First-principles data

PBE run on FeCoNi2B4 (Pm), neutral antisite Fe on the Ni sublattice (site 2 of 2), relative to the pure elements, supercell of 32 atoms (remark: doubtful: it includes the strain energy of another functional's geometry) finished: E_f = -0.3 eV
PBE+D3(BJ) run on Bi2O2ClBr (P2_1/m), 2D sheet, layer number N = 1 finished: cleaving energy = 0.4 J/m²
MACE-MPA-0 (machine-learned potential) run on PtTe (R-3m), neutral O interstitial, 28-atom cell, Pt-rich (remark: doubtful: it includes the strain energy of another functional's geometry) finished: E_f = -0.2 eV
PBEsol run on CoNiCu4 (R-3m), Pt substitutional on Ni, substitution level 1/4 finished: lattice parameter a = 3.861 Å, cell parameter along the c axis = 18.79 Å, mean distance between the dopant and its 8 nearest neighbours = 2.465 Å, atomic volume change ΔΩ/Ω0 = 2.411 %
PBEsol run on HfMoSi (Pnma), (010) surface, 3.5 Å film finished: density of states within about 0.2 eV of the Fermi energy = 0.793 states/eV per atom
r²SCAN+D3(BJ)-ATM run on TiAgAl2 (1 1 0) (P4/mmm), d_slab = 6.1 Å finished: surface energy σ = 1.7 J/m²
PBE run on Sc6In2GaN9 (P-31m) finished: electron effective mass = 0.49 m_0
HSEsol run on Ga5InN6 (R3), Zn substitutional on Ga (site 2 of 3), 20% Zn substitution (remark: doubtful: the k-mesh, or the interpolation on it, may be too coarse) finished: theoretical largest spacing between adjacent energy levels near the Fermi level = 1.881 eV, net spin magnetisation per cell = 0.480 μ_B, largest on-site spin moment = 0.105 μ_B
PBE run on Ge3Si13 (Cm), neutral Ge monovacancy (site 1 of 3), 32-atom cell, Si-rich growth conditions finished: E_f = 3.4 eV
PBE run on CoNiSi4 (1 0 0) (C2/m), d_slab = 12.4 Å finished: mean nearest-neighbour (NN) spacing = 2.302 Å, z_max − z_min of the slab's atomic positions = 10.73 Å, closest atom–atom distance = 2.265 Å
PBEsol+D3(BJ) run on LaSO (1 1 0) (Cmce), d_slab = 5.4 Å finished: ionization potential = 3.9 eV
PET-OMAD-S (machine-learned potential) run on Ta3Nb2VN6 (P31m) finished: modulus of rigidity (Hill average) = 164.1 GPa, Young's modulus E in the Hill approximation = 413.2 GPa, C11 = 465.7 GPa, C12 = 211.4 GPa, C13 = 154.1 GPa, C33 = 603.9 GPa
GFN1-xTB (tight binding) run on Ga6PNAs4 (Cm) finished: modulus of rigidity (Hill average) = 33.01 GPa, Young's modulus E in the Hill approximation = 84.25 GPa, highest Gamma-point phonon wavenumber of the calculated cell = 375.4 1/cm
PBE run on Cs2SnBr2I4 (1 1 0) (Imm2), d_slab = 20.6 Å finished: E_vac − E_CBM = 5.1 eV
MACE-MPA-0 (machine-learned potential) run on KRb3SeS4 (R3m) finished: incompressibility = 13 GPa
PBE0 run on HfZrGe2O8 (I-4) finished: theoretical largest spacing between adjacent energy levels near the Fermi level = 6.686 eV, theoretical electronic gap between occupied and empty levels = 6.686 eV
vdW-DF-cx run on Ge3Si3N8 (R3), neutral Si monovacancy, 28 atoms/cell finished: net spin magnetisation per cell = 4 μ_B, largest on-site spin moment = 0.613 μ_B
PET-OMat-S (machine-learned potential) run on TaNbCN (R3m) finished: enthalpy of formation = -0.8 eV atom⁻¹
PBE run on Au2InGa2 (P6_3/mmc), neutral antisite Au on the Ga sublattice, relative to the pure elements, supercell of 30 atoms finished: E_f = 0.6 eV
PBEsol run on FeTeS (Pmn21) (remark: without LO-TO splitting) finished: top zone-centre optical mode = 362 1/cm
LDA run on Al3PAs2 (Cm), Cd substitutional on Al (site 2 of 6), substitution level 1/18 (remark: doubtful: it includes the strain energy of another functional's geometry) finished: substitution energy = 1.8 eV
HSEsol run on GeSiO4 (P21/c), (001) surface, 7.1 Å film finished: theoretical E_gap = 4.9 eV
PBEsol run on In2GaS3, 2D sheet (remark: doubtful: the cell and its end members may not have kept one structure) finished: alloy formation energy referenced to the corresponding InS and GaS sheets = 6.031 meV atom⁻¹
PBE run on Ge2Si (1 0 0) (Pmn2_1), H-terminated 6.0 Å slab finished: ionization potential = 4.7 eV
LDA run on In3GaAl3As7 (Cm), S substituting for As (site 3 of 7), 1 in 21 finished: theoretical electronic gap between occupied and empty levels = 0.000 eV
r²SCAN+D4 run on MgCd2ZnS4 (Pm) finished: incompressibility = 65 GPa
rSCAN run on GaAlP2 (11-20) (P3m1), d_slab = 3.8 Å finished: ionization potential = 6.2 eV
AM05 run on tetragonal tungsten disilicide (0 0 1), d_slab = 15.6 Å finished: WF = 4.5 eV [measured: WSi2 (I4/mmm): work function 4.7 eV (300 K)]
PET-OMat-S (machine-learned potential) run on PdPtGe (P1), neutral antisite Pt on the Pd sublattice (site 3 of 3), relative to the pure elements, supercell of 27 atoms finished: E_f = 0.2 eV
MACE-MPA-0 (machine-learned potential) run on Mg3ZnS3Te (Amm2) finished: average volume per atom = 25 Å^3/atom
PET-OMAD-S (machine-learned potential) run on IrSbS (Pmn2_1) finished: minimum optical phonon frequency ω_min at the Γ point (imaginary modes negative) = 93.55 1/cm
PBE run on Cd3In2SiO8 (Cm) finished: theoretical E_gap = 0.4 eV